Computed values

[HSE06 ΔSCF on r²SCAN+rVV10 geometries] hydroxylated m-HfO2(-111) with terminal and bridging OH coverages of 2.3 and 2.3 nm⁻², Hf atom (bonded to O and 11 C, and to O of the surface) of intact adsorbed Hf(MeCp)2Me(OMe), adsorbed at a surface density of 0.76 × 10¹⁴ per cm² (remark: not checked against measurements; less sure for a transition metal in a compound): core-level Hf 4f7/2 binding-energy shift (relative to Hf bonded to O and 11 C in gaseous Hf(MeCp)2Me(OMe)) = 0.28 eV